Relaxed structures from a DFT study of Al(CH3)2Cl adsorbed on Al-terminated θ-CuAl2(001) precovered with 2.2 Me-amd per nm²

They can include metastable forms and reference structures, such as a clean host or a free molecule. Learned potentials proposed many of the starting structures, and made any amorphous part.

A slab (Al81C18ClCu30H42N8), relaxed in rev-vdW-DF2 with the first 60 atoms held:
180
Lattice="13.5152 0 0 0 13.5152 0 0 0 27.5" pbc="T T F"
Al 2.275 0.068 6
Al 5.474 0.428 6
Al 13.447 2.275 6
Al 3.131 2.635 6
Al 7.681 2.771 6
Al 10.88 3.131 6
Al 5.338 4.978 6
Al 8.537 5.338 6
Al 13.087 5.474 6
Al 2.771 5.834 6
Al 10.744 7.681 6
Al 0.428 8.041 6
Al 4.978 8.177 6
Al 8.177 8.537 6
Al 2.635 10.384 6
Al 5.834 10.744 6
Al 10.384 10.88 6
Al 0.068 11.24 6
Al 8.041 13.087 6
Al 11.24 13.447 6
Cu 0 0 7.218
Cu 9.461 1.352 7.218
Cu 5.406 2.703 7.218
Cu 1.352 4.055 7.218
Cu 10.812 5.406 7.218
Cu 6.758 6.758 7.218
Cu 2.703 8.109 7.218
Cu 12.164 9.461 7.218
Cu 8.109 10.812 7.218
Cu 4.055 12.164 7.218
Al 3.987 0.924 8.435
Al 7.186 1.284 8.435
Al 11.736 1.419 8.435
Al 1.419 1.779 8.435
Al 9.393 3.627 8.435
Al 12.591 3.987 8.435
Al 3.627 4.122 8.435
Al 6.826 4.482 8.435
Al 1.284 6.33 8.435
Al 4.482 6.69 8.435
Al 9.033 6.826 8.435
Al 12.232 7.186 8.435
Al 6.69 9.033 8.435
Al 9.889 9.393 8.435
Al 0.924 9.529 8.435
Al 4.122 9.889 8.435
Al 12.096 11.736 8.435
Al 1.779 12.096 8.435
Al 6.33 12.232 8.435
Al 9.529 12.591 8.435
Cu 0 0 9.653
Cu 9.461 1.352 9.653
Cu 5.406 2.703 9.653
Cu 1.352 4.055 9.653
Cu 10.812 5.406 9.653
Cu 6.758 6.758 9.653
Cu 2.703 8.109 9.653
Cu 12.164 9.461 9.653
Cu 8.109 10.812 9.653
Cu 4.055 12.164 9.653
Al 2.812 5.832 10.729
Al 2.256 0.065 10.796
Al 13.457 2.232 10.846
Al 3.103 2.613 10.783
Al 7.683 2.793 10.774
Al 10.921 3.092 10.776
Al 5.312 5.006 10.759
Al 8.533 5.345 10.836
Al 13.104 5.476 10.8
Al 10.714 7.708 10.754
Al 4.96 8.18 10.836
Al 8.2 8.538 10.757
Al 2.628 10.388 10.825
Al 5.808 10.718 10.751
Al 10.411 10.86 10.824
Al 0.071 11.224 10.833
Al 11.224 13.413 10.795
Al 5.451 0.433 10.949
Al 0.447 8.041 10.853
Al 7.987 13.088 10.882
Cu 5.305 2.747 12.107
Cu 1.364 3.962 12.145
Cu 10.776 5.404 12.107
Cu 6.75 6.778 12.134
Cu 2.716 8.135 12.147
Cu 12.2 9.435 12.134
Cu 8.174 10.779 12.115
Cu 9.433 1.323 12.157
Cu 4.063 12.169 12.183
Cu 13.432 13.459 12.166
Al 12.503 3.846 12.944
Al 6.572 9.109 12.896
Al 3.581 1.061 13.021
Al 3.701 4.471 12.984
Al 6.868 4.477 12.981
Al 1.332 6.262 12.983
Al 9.124 7.127 12.976
Al 12.269 7.119 12.986
Al 1.723 11.958 12.997
Al 9.718 12.516 12.959
Al 7.102 1.421 13.117
Al 9.351 3.621 13.061
Al 6.345 12.086 13.153
Al 11.658 1.284 13.317
Al 0.916 9.458 13.272
Al 4.024 9.941 13.323
Al 4.553 7.022 13.421
Al 10.08 9.617 13.427
Al 12.213 11.602 13.373
Al 1.002 1.783 13.471
N 6.702 1.198 15.02
H 5.816 3.088 15.098
N 6.782 12.387 15.059
H 9.683 1.057 15.228
H 6.978 10.309 15.215
N 11.751 1.344 15.275
N 4.758 7.558 15.297
N 3.94 9.754 15.266
N 12.199 11.328 15.311
N 0.531 1.81 15.386
H 6.036 5.905 15.403
Al 0.15 6.517 15.438
N 10.401 9.82 15.358
H 3.477 11.792 15.355
H 0.215 12.748 15.399
H 2.557 2.284 15.626
H 8.712 8.598 15.58
C 6.833 0.048 15.693
Cl 0.631 8.762 15.737
C 6.33 2.395 15.783
H 11.033 6.289 15.798
C 7.15 11.202 15.833
H 1.982 4.691 15.902
C 4.313 8.655 15.934
C 10.475 1.192 15.979
C 12.853 1.636 15.98
C 11.385 10.497 15.976
C 3.544 10.932 16.038
H 2.626 6.324 16.15
C 5.457 6.54 16.092
H 8.218 11.219 16.103
C 13.219 12.047 16.072
H 7.206 2.925 16.198
C 9.55 8.96 16.192
C 1.694 2.019 16.255
H 11.942 4.872 16.333
C 1.743 5.687 16.299
C 11.956 5.977 16.307
H 2.558 10.799 16.515
H 0.465 11.363 16.483
H 10.47 0.298 16.632
H 10.213 2.079 16.581
H 5.624 2.158 16.595
H 4.765 5.883 16.648
H 10.089 8.07 16.556
H 6.546 11.096 16.75
H 1.966 1.093 16.799
H 6.175 6.99 16.798
H 4.28 11.185 16.821
H 12.783 12.63 16.901
H 1.545 2.828 16.985
H 9.134 9.493 17.063
C 7.072 0.069 17.185
H 1.554 5.597 17.386
H 11.925 6.334 17.352
C 4.25 8.659 17.444
H 7.928 12.938 17.433
H 7.289 1.076 17.549
C 12.773 1.802 17.481
C 11.547 10.316 17.467
H 12.881 2.868 17.743
H 11.438 9.258 17.737
H 6.203 13.192 17.738
H 4.199 7.641 17.844
H 3.359 9.202 17.784
H 12.523 10.651 17.823
H 11.825 1.448 17.894
H 5.132 9.155 17.884
H 0.073 1.262 17.981
H 10.769 10.877 18.014

A slab (Al81C18ClCu30H42N8), relaxed in rev-vdW-DF2 with the first 60 atoms held:
180
Lattice="13.5152 0 0 0 13.5152 0 0 0 27.5" pbc="T T F"
Al 2.275 0.068 6
Al 5.474 0.428 6
Al 13.447 2.275 6
Al 3.131 2.635 6
Al 7.681 2.771 6
Al 10.88 3.131 6
Al 5.338 4.978 6
Al 8.537 5.338 6
Al 13.087 5.474 6
Al 2.771 5.834 6
Al 10.744 7.681 6
Al 0.428 8.041 6
Al 4.978 8.177 6
Al 8.177 8.537 6
Al 2.635 10.384 6
Al 5.834 10.744 6
Al 10.384 10.88 6
Al 0.068 11.24 6
Al 8.041 13.087 6
Al 11.24 13.447 6
Cu 0 0 7.218
Cu 9.461 1.352 7.218
Cu 5.406 2.703 7.218
Cu 1.352 4.055 7.218
Cu 10.812 5.406 7.218
Cu 6.758 6.758 7.218
Cu 2.703 8.109 7.218
Cu 12.164 9.461 7.218
Cu 8.109 10.812 7.218
Cu 4.055 12.164 7.218
Al 3.987 0.924 8.435
Al 7.186 1.284 8.435
Al 11.736 1.419 8.435
Al 1.419 1.779 8.435
Al 9.393 3.627 8.435
Al 12.591 3.987 8.435
Al 3.627 4.122 8.435
Al 6.826 4.482 8.435
Al 1.284 6.33 8.435
Al 4.482 6.69 8.435
Al 9.033 6.826 8.435
Al 12.232 7.186 8.435
Al 6.69 9.033 8.435
Al 9.889 9.393 8.435
Al 0.924 9.529 8.435
Al 4.122 9.889 8.435
Al 12.096 11.736 8.435
Al 1.779 12.096 8.435
Al 6.33 12.232 8.435
Al 9.529 12.591 8.435
Cu 0 0 9.653
Cu 9.461 1.352 9.653
Cu 5.406 2.703 9.653
Cu 1.352 4.055 9.653
Cu 10.812 5.406 9.653
Cu 6.758 6.758 9.653
Cu 2.703 8.109 9.653
Cu 12.164 9.461 9.653
Cu 8.109 10.812 9.653
Cu 4.055 12.164 9.653
Al 2.835 5.823 10.729
Al 2.262 0.071 10.778
Al 5.479 0.44 10.836
Al 13.445 2.24 10.835
Al 3.116 2.617 10.805
Al 10.896 3.109 10.8
Al 5.342 4.987 10.763
Al 8.527 5.304 10.832
Al 13.085 5.467 10.821
Al 10.721 7.697 10.78
Al 4.978 8.198 10.836
Al 8.204 8.545 10.769
Al 2.635 10.386 10.818
Al 5.834 10.749 10.842
Al 10.416 10.871 10.842
Al 0.072 11.222 10.837
Al 8.031 13.108 10.786
Al 11.24 13.423 10.799
Al 7.681 2.755 10.855
Al 0.433 8.034 10.859
Cu 10.747 5.365 12.143
Cu 6.753 6.781 12.126
Cu 2.719 8.114 12.129
Cu 12.198 9.438 12.147
Cu 8.157 10.825 12.126
Cu 9.5 1.362 12.152
Cu 5.364 2.68 12.151
Cu 1.372 3.964 12.154
Cu 4.107 12.16 12.153
Cu 13.463 13.45 12.152
Al 12.512 3.801 12.949
Al 3.65 1.007 12.985
Al 3.729 4.439 12.98
Al 6.873 4.486 12.967
Al 1.315 6.259 12.987
Al 9.114 7.105 13.007
Al 12.234 7.122 13.026
Al 6.647 9.098 12.965
Al 1.78 11.986 12.991
Al 6.467 12.515 13.029
Al 9.693 12.559 12.963
Al 0.961 9.488 13.229
Al 9.417 3.57 13.271
Al 4.074 9.916 13.269
Al 11.714 1.224 13.368
Al 7.304 1.541 13.392
Al 1.075 1.755 13.43
Al 4.548 7.013 13.41
Al 10.042 9.635 13.403
Al 12.22 11.614 13.368
N 9.267 3.488 15.221
H 10.805 4.899 15.217
N 4.086 9.78 15.212
H 3.863 11.858 15.234
N 11.914 1.172 15.323
N 7.401 2.08 15.279
N 4.646 7.503 15.302
N 10.198 10.114 15.295
N 12.223 11.293 15.302
H 9.885 0.666 15.38
H 5.572 1.067 15.368
N 0.672 1.753 15.354
H 8.174 9.586 15.382
H 2.667 2.375 15.519
H 5.532 5.614 15.48
Al 13.418 6.797 15.491
H 0.406 12.505 15.452
Cl 1.028 8.797 15.639
H 2.104 5.325 15.817
C 8.282 2.882 15.897
C 10.164 4.383 15.947
C 4.342 8.663 15.908
C 13.037 1.482 15.991
C 11.237 10.656 15.951
C 3.864 11.024 15.952
C 10.72 0.797 16.083
C 6.266 1.573 16.056
H 0.604 4.437 16.142
C 5.13 6.4 16.14
C 9.015 9.735 16.078
C 13.298 11.875 16.103
C 1.867 1.998 16.173
H 10.934 7.453 16.198
C 1.101 5.415 16.262
H 9.624 5.161 16.511
H 2.888 11.027 16.472
H 0.433 11.101 16.541
H 2.239 1.063 16.634
H 5.706 2.381 16.558
H 10.831 3.838 16.642
H 9.155 8.789 16.632
H 10.857 13.354 16.613
H 4.326 5.939 16.741
C 11.851 7.099 16.691
H 4.661 11.219 16.689
H 6.573 0.826 16.811
H 10.42 1.564 16.814
H 5.945 6.718 16.813
H 8.72 10.527 16.785
H 12.91 12.505 16.919
H 1.704 2.748 16.96
H 11.616 6.178 17.248
H 1.214 5.613 17.345
C 8.115 3.145 17.374
H 12.163 7.856 17.429
C 4.319 8.721 17.416
C 13.031 1.562 17.502
H 7.383 3.959 17.529
C 11.29 10.574 17.459
H 13.131 2.615 17.816
H 9.053 3.453 17.848
H 4.082 7.744 17.849
H 5.299 9.039 17.813
H 3.568 9.438 17.767
H 10.654 9.772 17.841
H 12.317 10.382 17.794
H 0.371 1.02 17.928
H 12.117 1.16 17.946
H 7.735 2.261 17.899
H 10.964 11.521 17.924

A slab (Al81C18ClCu30H42N8), relaxed in rev-vdW-DF2 with the first 60 atoms held:
180
Lattice="13.5152 0 0 0 13.5152 0 0 0 27.5" pbc="T T F"
Al 2.275 0.068 6
Al 5.474 0.428 6
Al 13.447 2.275 6
Al 3.131 2.635 6
Al 7.681 2.771 6
Al 10.88 3.131 6
Al 5.338 4.978 6
Al 8.537 5.338 6
Al 13.087 5.474 6
Al 2.771 5.834 6
Al 10.744 7.681 6
Al 0.428 8.041 6
Al 4.978 8.177 6
Al 8.177 8.537 6
Al 2.635 10.384 6
Al 5.834 10.744 6
Al 10.384 10.88 6
Al 0.068 11.24 6
Al 8.041 13.087 6
Al 11.24 13.447 6
Cu 0 0 7.218
Cu 9.461 1.352 7.218
Cu 5.406 2.703 7.218
Cu 1.352 4.055 7.218
Cu 10.812 5.406 7.218
Cu 6.758 6.758 7.218
Cu 2.703 8.109 7.218
Cu 12.164 9.461 7.218
Cu 8.109 10.812 7.218
Cu 4.055 12.164 7.218
Al 3.987 0.924 8.435
Al 7.186 1.284 8.435
Al 11.736 1.419 8.435
Al 1.419 1.779 8.435
Al 9.393 3.627 8.435
Al 12.591 3.987 8.435
Al 3.627 4.122 8.435
Al 6.826 4.482 8.435
Al 1.284 6.33 8.435
Al 4.482 6.69 8.435
Al 9.033 6.826 8.435
Al 12.232 7.186 8.435
Al 6.69 9.033 8.435
Al 9.889 9.393 8.435
Al 0.924 9.529 8.435
Al 4.122 9.889 8.435
Al 12.096 11.736 8.435
Al 1.779 12.096 8.435
Al 6.33 12.232 8.435
Al 9.529 12.591 8.435
Cu 0 0 9.653
Cu 9.461 1.352 9.653
Cu 5.406 2.703 9.653
Cu 1.352 4.055 9.653
Cu 10.812 5.406 9.653
Cu 6.758 6.758 9.653
Cu 2.703 8.109 9.653
Cu 12.164 9.461 9.653
Cu 8.109 10.812 9.653
Cu 4.055 12.164 9.653
Al 2.252 0.052 10.834
Al 5.504 0.412 10.797
Al 13.405 2.274 10.78
Al 3.102 2.629 10.827
Al 7.685 2.797 10.806
Al 10.885 3.114 10.801
Al 5.291 4.993 10.781
Al 13.084 5.457 10.832
Al 10.735 7.668 10.84
Al 0.433 7.989 10.769
Al 5.003 8.18 10.789
Al 8.193 8.539 10.832
Al 2.624 10.382 10.823
Al 5.841 10.711 10.787
Al 10.41 10.913 10.805
Al 0.07 11.239 10.821
Al 8.551 5.348 10.853
Al 2.754 5.82 10.864
Al 8.07 13.069 10.881
Al 11.236 13.429 10.862
Cu 9.468 1.306 12.128
Cu 5.342 2.729 12.139
Cu 1.33 4.064 12.127
Cu 6.806 6.759 12.1
Cu 2.731 8.07 12.131
Cu 12.2 9.43 12.101
Cu 13.471 13.493 12.137
Cu 10.802 5.418 12.173
Cu 8.123 10.816 12.172
Cu 3.994 12.118 12.166
Al 3.859 0.939 12.976
Al 12.509 3.74 13.019
Al 4.525 6.582 13.013
Al 12.511 7.093 13.033
Al 9.914 9.3 12.986
Al 1.007 9.588 12.959
Al 4.416 9.771 13.002
Al 6.309 12.286 13.048
Al 7.148 1.272 13.082
Al 1.36 1.783 13.067
Al 9.315 3.594 13.051
Al 6.81 4.47 13.086
Al 9.714 12.52 13.188
Al 3.548 4.064 13.309
Al 9.012 6.783 13.3
Al 1.744 12.177 13.305
Al 11.63 1.211 13.376
Al 1.531 6.201 13.407
Al 6.962 8.866 13.402
Al 12.395 11.592 13.358
N 9.608 12.789 15.132
N 8.764 6.737 15.242
H 8.367 11.116 15.184
N 1.514 12.3 15.25
N 11.356 0.824 15.275
H 4.697 2.495 15.311
N 3.303 4.054 15.252
H 10.407 5.446 15.288
N 1.986 5.992 15.305
N 7.221 8.502 15.327
H 11.224 10.082 15.304
N 12.89 11.35 15.258
H 3.492 12.963 15.344
H 1.218 7.934 15.447
H 13.202 1.76 15.579
H 5.99 10.173 15.585
C 10.367 0.117 15.845
C 8.658 11.942 15.85
C 2.632 4.994 15.931
C 7.929 7.525 15.927
C 0.458 11.802 15.909
C 4.066 3.062 16.011
C 9.637 5.819 15.98
C 11.946 10.521 16.012
C 2.659 12.761 16.032
C 1.489 7.106 16.121
H 7.737 12.494 16.114
C 12.303 1.504 16.162
C 6.371 9.329 16.183
H 9.09 4.941 16.366
H 3.411 2.335 16.524
H 12.448 9.682 16.525
H 2.443 0.187 16.571
H 11.905 2.453 16.568
H 5.485 8.781 16.554
H 5.609 13.437 16.609
H 0.579 6.844 16.691
H 4.734 3.524 16.757
H 10.156 6.319 16.815
H 2.255 7.484 16.82
H 11.366 11.094 16.756
H 9.085 11.504 16.767
H 3.002 12.009 16.76
H 12.617 0.86 17.001
H 6.927 9.727 17.054
C 10.099 0.28 17.325
C 2.638 4.951 17.441
C 7.775 7.335 17.419
C 0.521 11.689 17.416
H 9.036 0.136 17.548
C 5.659 0.015 17.708
H 10.393 1.278 17.667
H 8.126 6.351 17.743
H 6.722 7.435 17.713
H 1.073 10.779 17.713
H 2.658 3.918 17.806
H 3.533 5.458 17.842
H 6.506 0.677 17.944
H 1.758 5.447 17.862
H 3.941 10.179 17.856
H 13.039 11.631 17.863
H 1.046 12.545 17.855
H 10.656 13.059 17.929
H 4.731 0.522 18.024
H 8.339 8.101 17.978
Al 5.814 11.789 18.574
C 4.375 10.489 18.82
H 4.721 9.586 19.344
H 3.555 10.929 19.411
Cl 7.671 11.33 19.536

A slab (Al81C18ClCu30H42N8), relaxed in rev-vdW-DF2 with the first 60 atoms held:
180
Lattice="13.5152 0 0 0 13.5152 0 0 0 30" pbc="T T F"
Al 2.275 0.068 6
Al 5.474 0.428 6
Al 13.447 2.275 6
Al 3.131 2.635 6
Al 7.681 2.771 6
Al 10.88 3.131 6
Al 5.338 4.978 6
Al 8.537 5.338 6
Al 13.087 5.474 6
Al 2.771 5.834 6
Al 10.744 7.681 6
Al 0.428 8.041 6
Al 4.978 8.177 6
Al 8.177 8.537 6
Al 2.635 10.384 6
Al 5.834 10.744 6
Al 10.384 10.88 6
Al 0.068 11.24 6
Al 8.041 13.087 6
Al 11.24 13.447 6
Cu 0 0 7.218
Cu 9.461 1.352 7.218
Cu 5.406 2.703 7.218
Cu 1.352 4.055 7.218
Cu 10.812 5.406 7.218
Cu 6.758 6.758 7.218
Cu 2.703 8.109 7.218
Cu 12.164 9.461 7.218
Cu 8.109 10.812 7.218
Cu 4.055 12.164 7.218
Al 3.987 0.924 8.435
Al 7.186 1.284 8.435
Al 11.736 1.419 8.435
Al 1.419 1.779 8.435
Al 9.393 3.627 8.435
Al 12.591 3.987 8.435
Al 3.627 4.122 8.435
Al 6.826 4.482 8.435
Al 1.284 6.33 8.435
Al 4.482 6.69 8.435
Al 9.033 6.826 8.435
Al 12.232 7.186 8.435
Al 6.69 9.033 8.435
Al 9.889 9.393 8.435
Al 0.924 9.529 8.435
Al 4.122 9.889 8.435
Al 12.096 11.736 8.435
Al 1.779 12.096 8.435
Al 6.33 12.232 8.435
Al 9.529 12.591 8.435
Cu 0 0 9.653
Cu 9.461 1.352 9.653
Cu 5.406 2.703 9.653
Cu 1.352 4.055 9.653
Cu 10.812 5.406 9.653
Cu 6.758 6.758 9.653
Cu 2.703 8.109 9.653
Cu 12.164 9.461 9.653
Cu 8.109 10.812 9.653
Cu 4.055 12.164 9.653
Al 2.272 0.096 10.775
Al 3.102 2.64 10.811
Al 7.685 2.788 10.782
Al 10.914 3.1 10.779
Al 5.294 5.011 10.766
Al 8.54 5.344 10.84
Al 13.095 5.47 10.82
Al 2.768 5.846 10.779
Al 10.744 7.7 10.789
Al 0.434 8.008 10.81
Al 4.969 8.181 10.825
Al 8.216 8.531 10.753
Al 2.645 10.391 10.832
Al 5.815 10.719 10.754
Al 10.412 10.867 10.809
Al 0.073 11.235 10.834
Al 11.227 13.423 10.801
Al 5.456 0.435 10.943
Al 13.447 2.251 10.852
Al 7.989 13.085 10.888
Cu 5.314 2.748 12.117
Cu 10.786 5.43 12.122
Cu 6.747 6.769 12.139
Cu 2.738 8.125 12.127
Cu 12.187 9.444 12.104
Cu 8.186 10.767 12.113
Cu 9.435 1.317 12.163
Cu 1.347 4.01 12.157
Cu 4.089 12.165 12.19
Cu 13.435 13.476 12.165
Al 6.578 9.099 12.897
Al 3.607 1.053 13.033
Al 12.492 3.871 12.975
Al 3.69 4.47 12.999
Al 6.897 4.466 12.978
Al 9.115 7.124 12.983
Al 1.762 12.056 13.005
Al 9.733 12.503 12.957
Al 7.099 1.385 13.115
Al 9.389 3.613 13.082
Al 1.31 6.32 13.118
Al 12.312 7.153 13.07
Al 0.955 9.55 13.051
Al 6.365 12.054 13.17
Al 11.665 1.302 13.316
Al 4.037 9.925 13.329
Al 1.033 1.801 13.431
Al 4.544 7.019 13.419
Al 10.093 9.609 13.416
Al 12.223 11.596 13.367
N 6.716 1.151 15.025
H 5.815 3.032 15.102
N 6.828 12.341 15.074
H 7.023 10.265 15.236
H 9.773 0.793 15.29
N 11.81 1.25 15.274
N 0.521 1.975 15.326
N 4.651 7.503 15.322
N 3.924 9.733 15.279
N 12.299 11.231 15.297
H 2.368 2.958 15.42
N 10.483 9.744 15.35
H 3.536 11.788 15.351
H 0.27 12.699 15.42
H 5.71 5.706 15.464
H 8.768 8.568 15.599
C 6.875 0.006 15.701
C 6.342 2.348 15.786
C 7.221 11.161 15.843
C 10.585 0.95 16.016
C 12.889 1.666 15.953
C 4.257 8.621 15.952
C 11.515 10.362 15.951
C 3.617 10.94 16.048
C 1.589 2.602 16.112
C 5.202 6.415 16.135
H 8.299 11.173 16.076
C 13.334 11.928 16.06
H 7.218 2.888 16.188
C 9.66 8.852 16.176
H 10.183 7.912 16.428
H 0.63 11.249 16.374
H 10.678 0.023 16.615
H 5.647 2.108 16.607
H 2.659 10.861 16.59
H 10.277 1.776 16.682
H 1.229 3.475 16.682
H 4.419 5.846 16.673
H 2.075 1.892 16.807
H 6.65 11.063 16.782
H 4.407 11.183 16.78
H 5.95 6.772 16.862
H 12.928 12.427 16.957
H 9.326 9.333 17.112
C 7.137 0.038 17.19
C 11.793 10.069 17.408
H 8.001 12.918 17.43
H 7.349 1.051 17.543
C 12.805 1.845 17.451
C 4.209 8.635 17.463
H 11.559 9.026 17.648
H 12.496 2.879 17.69
H 12.84 10.247 17.673
H 3.424 9.304 17.835
H 6.278 13.158 17.757
H 12.07 1.17 17.901
H 0.258 1.671 17.933
H 4.023 7.63 17.861
H 5.167 8.984 17.889
H 11.174 10.705 18.065
H 13.229 6.7 18.161
C 13.081 6.667 19.254
H 12.913 5.616 19.533
H 12.159 7.231 19.466
Cl 1.261 9.565 20.147
Al 1.107 7.435 20.167
H 3.45 6.464 20.41
C 2.55 6.464 21.047
H 2.283 5.413 21.238
H 2.84 6.93 22

A slab (Al81C18ClCu30H42N8), relaxed in rev-vdW-DF2 with the first 60 atoms held:
180
Lattice="13.5152 0 0 0 13.5152 0 0 0 30" pbc="T T F"
Al 2.275 0.068 6
Al 5.474 0.428 6
Al 13.447 2.275 6
Al 3.131 2.635 6
Al 7.681 2.771 6
Al 10.88 3.131 6
Al 5.338 4.978 6
Al 8.537 5.338 6
Al 13.087 5.474 6
Al 2.771 5.834 6
Al 10.744 7.681 6
Al 0.428 8.041 6
Al 4.978 8.177 6
Al 8.177 8.537 6
Al 2.635 10.384 6
Al 5.834 10.744 6
Al 10.384 10.88 6
Al 0.068 11.24 6
Al 8.041 13.087 6
Al 11.24 13.447 6
Cu 0 0 7.218
Cu 9.461 1.352 7.218
Cu 5.406 2.703 7.218
Cu 1.352 4.055 7.218
Cu 10.812 5.406 7.218
Cu 6.758 6.758 7.218
Cu 2.703 8.109 7.218
Cu 12.164 9.461 7.218
Cu 8.109 10.812 7.218
Cu 4.055 12.164 7.218
Al 3.987 0.924 8.435
Al 7.186 1.284 8.435
Al 11.736 1.419 8.435
Al 1.419 1.779 8.435
Al 9.393 3.627 8.435
Al 12.591 3.987 8.435
Al 3.627 4.122 8.435
Al 6.826 4.482 8.435
Al 1.284 6.33 8.435
Al 4.482 6.69 8.435
Al 9.033 6.826 8.435
Al 12.232 7.186 8.435
Al 6.69 9.033 8.435
Al 9.889 9.393 8.435
Al 0.924 9.529 8.435
Al 4.122 9.889 8.435
Al 12.096 11.736 8.435
Al 1.779 12.096 8.435
Al 6.33 12.232 8.435
Al 9.529 12.591 8.435
Cu 0 0 9.653
Cu 9.461 1.352 9.653
Cu 5.406 2.703 9.653
Cu 1.352 4.055 9.653
Cu 10.812 5.406 9.653
Cu 6.758 6.758 9.653
Cu 2.703 8.109 9.653
Cu 12.164 9.461 9.653
Cu 8.109 10.812 9.653
Cu 4.055 12.164 9.653
Al 2.272 0.098 10.776
Al 3.102 2.64 10.812
Al 7.685 2.79 10.786
Al 10.914 3.1 10.778
Al 5.296 5.011 10.768
Al 8.541 5.345 10.841
Al 13.096 5.472 10.82
Al 2.771 5.844 10.779
Al 10.745 7.7 10.79
Al 0.433 8.006 10.809
Al 4.97 8.18 10.824
Al 8.219 8.529 10.751
Al 2.643 10.391 10.831
Al 5.815 10.716 10.755
Al 10.413 10.868 10.81
Al 0.073 11.235 10.836
Al 11.228 13.42 10.801
Al 5.455 0.435 10.943
Al 13.446 2.25 10.852
Al 7.988 13.083 10.89
Cu 5.315 2.748 12.117
Cu 10.787 5.431 12.12
Cu 6.748 6.767 12.139
Cu 2.739 8.122 12.124
Cu 12.189 9.447 12.104
Cu 8.189 10.765 12.114
Cu 9.435 1.315 12.16
Cu 1.346 4.01 12.159
Cu 4.087 12.167 12.188
Cu 13.436 13.473 12.164
Al 6.581 9.095 12.899
Al 3.603 1.055 13.034
Al 12.489 3.87 12.975
Al 3.691 4.473 13.001
Al 6.9 4.466 12.98
Al 9.116 7.127 12.983
Al 1.762 12.049 13.002
Al 9.734 12.502 12.959
Al 7.098 1.38 13.114
Al 9.392 3.612 13.083
Al 1.307 6.323 13.116
Al 12.311 7.156 13.069
Al 0.956 9.543 13.051
Al 6.363 12.049 13.172
Al 11.662 1.299 13.313
Al 4.033 9.928 13.324
Al 1.029 1.798 13.436
Al 4.546 7.023 13.42
Al 10.099 9.609 13.417
Al 12.228 11.595 13.372
N 6.718 1.146 15.025
H 5.817 3.027 15.104
N 6.823 12.336 15.076
H 7.01 10.259 15.24
H 9.762 0.811 15.278
N 11.805 1.24 15.27
N 0.52 1.953 15.331
N 4.642 7.51 15.32
N 3.924 9.742 15.271
N 12.304 11.228 15.302
H 3.563 11.801 15.337
H 2.377 2.913 15.445
N 10.484 9.746 15.352
H 0.284 12.688 15.423
H 5.697 5.712 15.475
H 8.77 8.567 15.595
C 6.87 0.001 15.702
C 6.347 2.344 15.786
C 7.208 11.154 15.847
C 4.237 8.627 15.946
C 10.575 0.945 16.007
C 12.887 1.64 15.953
C 11.516 10.363 15.953
C 3.614 10.952 16.035
C 1.595 2.552 16.13
C 5.18 6.421 16.14
H 8.286 11.163 16.084
C 13.342 11.922 16.064
H 7.226 2.883 16.183
C 9.658 8.855 16.176
H 10.18 7.916 16.433
H 0.633 11.241 16.383
H 10.656 0.007 16.589
H 5.656 2.105 16.61
H 2.642 10.885 16.551
H 10.28 1.763 16.686
H 1.246 3.417 16.719
H 4.391 5.854 16.667
H 2.072 1.821 16.809
H 6.632 11.059 16.783
H 4.387 11.184 16.788
H 5.918 6.78 16.877
H 12.937 12.426 16.959
H 9.317 9.338 17.108
C 7.129 0.033 17.192
C 11.789 10.059 17.411
H 7.983 12.901 17.437
H 7.355 1.044 17.543
C 12.803 1.793 17.454
C 4.152 8.631 17.456
H 11.626 8.994 17.618
H 12.499 2.822 17.714
H 12.814 10.309 17.699
H 3.921 7.629 17.836
H 3.377 9.322 17.808
H 6.262 13.167 17.755
H 12.066 1.111 17.89
H 0.255 1.604 17.931
H 5.107 8.947 17.912
H 11.108 10.627 18.069
Cl 1.801 11.144 19.688
H 12.551 8.768 20.446
Al 1.295 9.697 21.172
C 12.908 9.3 21.344
H 12.317 10.227 21.411
H 3.638 8.73 21.559
H 12.674 8.675 22.22
C 2.769 8.938 22.2
H 2.483 8.008 22.714
H 3.107 9.65 22.97
